Computed values

- bimolecular gas-phase exchange Mo(CH3)2F4 + Al(CH3)3 → Mo(CH3)3F3 + Al(CH3)2F: ωB97X-D3(BJ) length of the newly formed Mo–C bond in the first product 2.16 Å, first-product Mayer bond order for the newly created Mo–C bond 1.05, Mo Hirshfeld charge (first product) 0.91 e, Al-F bond length in the second product (bond formed by the reaction) 1.67 Å, Mayer's bond order for the new aluminum-fluorine bond in the second-listed product 1.06, Hirshfeld charge of the aluminum atom in the second product 0.65 e
- transition state of the gas-phase protolysis MoCp2Cl2 + HCl → MoCpCl3 + CpH, triplet PES: ωB97X-D3(BJ) bond-breaking Mo···C distance 2.33 Å, breaking-bond Mo-C MBO 0.88, bond-breaking H···Cl distance 1.43 Å, breaking-bond H-Cl MBO 0.63, bond-forming Mo···Cl distance 2.50 Å, Mayer bond order of the forming Mo-Cl bond 0.63